Simulation summary

With r2SCAN+rVV10, we obtain for a W₀.₅Mo₀.₅S₂/WSeTe heterobilayer an E_b of 17.9 meV/Å^2, an interlayer distance d of 3.67 Å and an interfacial dipole of 0.106 eV.

With r2SCAN+rVV10, we obtain for cubic ZnS (110) covered by TiAl3-type NbGa₃ (112), fit 2 a shortest nearest-neighbour distance across the interface of 2.51 Å and an interfacial dipole of -0.394 eV.